DFT-HSE06 predicts that a (11-20) slab of CrAgTe2 (R-3m) (5.9 Å film) (remark: doubtful: it includes the strain energy of another functional's geometry) has a surface energy γ of 0.5 J m-2.
r2SCAN+SOC gives IrRh2In3 (Cmmm) (remark: doubtful: it includes the strain energy of another functional's geometry) an E_form of -0.4 eV/atom.